According to r²SCAN+U+rVV10, tetragonal Br5 Cs2 V1 (I4mm) has a Curie temperature T$_{C}$ of 1.8 K, a T$_{MFA}$ of 2.8 K, a Curie–Weiss θ of 2.8 K and a magnon band width of 2.0 meV.
At the r²SCAN level, tetragonal Fe1 V8 (I4/mmm) shows a Curie temperature T$_{C}$ of 246 K.
At the r²SCAN level, tetragonal As1 Ni9 V2 (P4/mmm) shows a Curie temperature T$_{C}$ of 118 K, a T$_{MFA}$ of 149 K, a magnon band width of 118 meV, a magnon stiffness constant D of 495 meV Å² and a micromagnetic exchange stiffness of 2.8 pJ/m.
At the r²SCAN level, tetragonal Ca1 Fe1 O4 Sr1 (I4mm) shows a Curie temperature T$_{C}$ of 278 K, a T$_{MFA}$ of 961 K and a Curie–Weiss θ of 961 K.